First-principles data

With ωB97M-V//ωB97X-D3(BJ), we obtain for the gas-phase conversion of GeCl4 to GeCl3SiH3 via silylation by SiH4 with release of HCl (remark: not checked against measurements) an enthalpic barrier at 298 K from infinitely separated reactants along the singlet reaction path of 243.9 kJ mol⁻¹.